First-principles data

| Crystal | Space group | Theory | Longitudinal sound velocity vl (polycrystalline) [km s⁻¹] | Transverse sound velocity vt of the polycrystalline aggregate [km s⁻¹] | Debye temperature (elastic) [K] | lab value |
|---|---|---|---|---|---|---|
| BeRu3Ti4 | Im-3m | PBEsol | 6.799 | 3.754 | 518.8 | - |
| HfRuCoSi | #216 | PBEsol | 5.293 | 2.432 | 341.2 | - |
| Pt9Cd2In | #164 | PBEsol | 4.141 | 1.902 | 254.3 | - |
| IrRhZnSn | #216 | PET-MAD-S 1.6 (machine-learned potential) | 4.296 | 1.992 | 270.9 | - |
| Sn3Ge2Si3 | #8 | GFN1-xTB (tight binding) | 4.436 | 2.105 | 236.9 | - |
| V2MoFe | #225 | SevenNet-0 (machine-learned potential) | 5.101 | 1.453 | 208.5 | - |
| Pd9Ag2Au | #164 | PBEsol | 4.543 | 2.094 | 284.6 | - |
| TaCo5 | #65 | PBEsol | 5.872 | 3.159 | 468.4 | - |
| rocksalt AgBr | #225 | PET-OMAD-S (machine-learned potential) | 3.044 | 1.172 | 139.4 | longitudinal speed of sound = 3.06 km/s (low temperature, LA phonon velocity near zone centre), Debye temperature = 140 K (calorimetric, Debye fit near T = 0.3 theta) |
| BaLaPt4 | #216 | MACE-MPA-0 (machine-learned potential) | 3.421 | 1.606 | 194.6 | - |
| B2Si3GeP2 | #5 | MACE-MPA-0 (machine-learned potential) | 7.602 | 4.131 | 551.2 | - |
| CdMgZnS3 | #9 | PBEsol | 5.016 | 2.423 | 289.2 | - |
| ScNbCo4 | F-43m | PET-OMat-S (machine-learned potential) | 5.837 | 3.151 | 445.5 | - |
| LuSc3N4 | #215 | PET-MAD-S 1.6+D3(BJ) (machine-learned potential) | 6.149 | 2.912 | 397.9 | - |
| MgCd2C3N6 | #12 | r2SCAN | 5.788 | 2.575 | 373.5 | - |
| BaAlInSe2Te2 | #40 | PBEsol | 2.862 | 1.587 | 164.8 | - |
| GaVO4 | #216 | PET-OMat-S+D3(BJ) (machine-learned potential) | 7.158 | 2.870 | 340.1 | - |
| Sc2Zr2CoNiZn2 | #107 | HSE06 | 4.864 | 2.342 | 303.8 | - |
| Nb4Rh4Sn3Sb | #215 | PBEsol | 5.340 | 2.663 | 332.2 | - |
| HgMg3TeSe3 | Amm2 | PBEsol | 3.679 | 1.732 | 190.4 | - |
| MgHgZn2Te3Se | Cm | PBEsol | 3.469 | 1.746 | 189.3 | - |
| MgCd3Se4 | #215 | PET-OMAD-S (machine-learned potential) | 3.650 | 1.658 | 184.0 | - |
| TaPt2Se4STe | #8 | rVV10 | 3.006 | 1.685 | 195.9 | - |
| RuPtP | #216 | SevenNet-l3i5 (machine-learned potential) | 4.854 | 1.790 | 244.8 | - |